Calculations on rhombohedral SrPt(BO$_3$)$_2$ (R$\bar{3}$) (T = 300 K) with r2SCAN yield a median mean free path Λ of thermal energy carriers of 59 nm, a median speed of heat-carrying phonons of 3.0 km/s and a κ-weighted median phonon relaxation time of 15 ps.
With r2SCAN, we obtain for rhombohedral NaBa$_3$TaO$_6$ (R$\bar{3}$c) a one-dimensional rms displacement of Na atoms at 0 K of 0.063 Å, a one-dimensional rms displacement of Ba atoms at 0 K of 0.036 Å, a one-dimensional rms displacement of Ta atoms at 0 K of 0.028 Å and a one-dimensional rms displacement of O atoms at 0 K of 0.061 Å.
With r2SCAN, we obtain for rhombohedral BaTiO3 (R3m) a maximum squared thickness-shear coupling factor of 78.5 %, a maximum e$_{31}$,f of a clamped film of 11 C m⁻² and a maximum harvesting FOM (e$_{31}$,f)²/(ε_0ε_r) of 111 GPa.
With r²SCAN+U and HSE06, we obtain for triclinic CaY$_3$Ti$_4$O$_{12}$ (P1) a highest LO frequency of the IR-active modes of 722 cm^-1.
With r²SCAN+U, we obtain for monoclinic Ca$_3$CoIrO$_6$ (C2/c) a magnetic moment of 0.0 μ_B/atom.
Calculations on rhombohedral YBiNi$_2$O$_6$ (R3) with r²SCAN+U yield an ω$_{max}$ of 611 cm^-1, a zone-center wavenumber ν$_{LO}$ of the highest longitudinal mode of 607 cm^-1, a mean vibrational frequency of 328 cm^-1, a Debye characteristic temperature from the first moment of the phonon spectrum of 629 K, a largest phonon band gap of 12 cm^-1 and a zero-point energy of 61.0 meV atom⁻¹.
With r2SCAN, we obtain for BaNb2O6 (C2221) an ω$_{max}$ of 902 cm^-1, a zone-center wavenumber ν$_{LO}$ of the highest longitudinal mode of 902 cm^-1, a mean vibrational frequency of 344 cm^-1, a Debye characteristic temperature from the first moment of the phonon spectrum of 660 K, a largest phonon band gap of 55 cm^-1 and a zero-point energy of 64.0 meV atom⁻¹.
With r2SCAN, we obtain for Sr2YBiO6 (P21/c) a one-dimensional rms displacement of Sr atoms at 298 K of 0.088 Å, a one-dimensional rms displacement of Y atoms at 298 K of 0.064 Å, a one-dimensional rms displacement of Bi atoms at 298 K of 0.056 Å and a one-dimensional rms displacement of O atoms at 298 K of 0.094 Å.
With r2SCAN, we obtain for orthorhombic Ca$_3$Pd (Pnma) an RMS atomic displacement (Ca, a axis, 298 K) of 0.130 Å, a root mean square displacement (RMSD) of Ca along the crystallographic b axis at 298 K of 0.133 Å, an rms thermal displacement of Ca atoms parallel to c at 298 K of 0.134 Å, an RMS atomic displacement (Pd, a axis, 298 K) of 0.115 Å, a root mean square displacement (RMSD) of Pd along the crystallographic b axis at 298 K of 0.184 Å and an rms thermal displacement of Pd atoms parallel to c at 298 K of 0.152 Å.
With HSE06+SOC, we obtain for electrons in Ag2SnTe2S (Cmc21) a (PF/τ)_max (300 K, abs(S) ≥ 100 μV/K) of 1.2 ×10¹⁰ W/(m K² s) and a (PF/τ)_max (600 K, abs(S) ≥ 100 μV/K) of 3.4 ×10¹⁰ W/(m K² s).
With r²SCAN+U, we obtain for triclinic ZnNi$_9$O$_{10}$ (P$\bar{1}$) a vibrational free energy at 50 K of 59 meV atom⁻¹, a vibrational free energy at 100 K of 58 meV atom⁻¹, a vibrational free energy at 200 K of 51 meV atom⁻¹, a vibrational free energy at 298 K of 35 meV atom⁻¹, a vibrational free energy at 600 K of -51 meV atom⁻¹ and a vibrational free energy at 1000 K of -221 meV atom⁻¹.
With r2SCAN, we obtain for tetragonal Fe$_5$B$_3$ (I4/mcm) a S$_{11}$ + S$_{12}$ at 0 K of 2.49 1/TPa, a S$_{13}$ at 0 K of -1.05 1/TPa and a S$_{33}$ at 0 K of 3.81 1/TPa.
Calculations on orthorhombic BaGaON (Pca2$_1$) with r2SCAN (remark: signs depend on the cell's orientation) yield a piezoelectric charge coefficient d15 of 9.7 pC/N, a piezoelectric charge coefficient d24 of 8.0 pC/N, a piezoelectric charge coefficient d31 of 0.6 pC/N, a piezoelectric charge coefficient d32 of 2.9 pC/N and a piezoelectric charge coefficient d33 of -2.0 pC/N.
With r²SCAN+U+rVV10, we obtain for FeBr2·4H2O (P21/c) an ω$_{max}$ of 3623 cm^-1, a zone-center wavenumber ν$_{LO}$ of the highest longitudinal mode of 3623 cm^-1, a mean vibrational frequency of 993 cm^-1, a Debye characteristic temperature from the first moment of the phonon spectrum of 1906 K, a largest phonon band gap of 1815 cm^-1 and a zero-point energy of 184.7 meV atom⁻¹.
With r2SCAN, we obtain for Ti$_4$GaC$_3$ MAX phase a cell volume per atom of 12 Å^3/atom.
Calculations on TiOCl (Pmmn) with r²SCAN+U+rVV10 yield an RMS atomic displacement (Cl, a axis, 298 K) of 0.093 Å, a root mean square displacement (RMSD) of Cl along the crystallographic b axis at 298 K of 0.164 Å and an rms thermal displacement of Cl atoms parallel to c at 298 K of 0.100 Å.